orthorhombic LiScSiO4 (Pnma, no. 62) by hybrid DFT (HSE06) -> calculated bandgap 6.66 eV
orthorhombic KCu2I3 (Cmc21, no. 36) by r2SCAN+rVV10 -> density 4.44 g/cm³, signed distance to the hull of all other phases (positive above) 75 meV atom⁻¹, cohesive energy (E_coh) 2.88 eV/atom
tetragonal LiCr2F6 (P42nm, no. 102) by DFT (r2SCAN) -> calculated minimum direct band gap 0.29 eV
cubic Sr2Sn (Fm-3m, no. 225) by r2SCAN+rVV10 -> formation energy from the elements -0.74 eV/atom